Simulation summary

cesium copper zirconium selenide (CsCuZrSe3) (Cmcm), hole transport by r2SCAN with spin–orbit coupling (remark: The undoped crystal's own electrons and holes change the coefficient by 10 μV/K or more up to 10¹⁹ per cm³ at 600 K and up to 10¹⁹ at 900 K, and the second set's often at heavier doping and lower temperature too. Those values hang on the gap, and on giving electrons and holes the same relaxation time. r2SCAN usually makes a gap too narrow. HSE06 gives these bands a gap of 0.95 eV) → thermoelectric power at 300 K and a carrier density of 1e+21 cm⁻³ 27 μV K⁻¹
strontium aluminum oxide (SrAl12O19) (P63mc) by DFT-r2SCAN → Raman shift of the strongest line 191 cm⁻¹